With r2SCAN, we obtain for rhombohedral Zr6AlN [No. 148] a formation enthalpy of -0.61 eV per atom.

With N12, we obtain for tetragonal Be4CdTe5 [No. 119] (remark: doubtful: it includes the strain energy of another functional's geometry) a formation enthalpy of -0.25 eV per atom.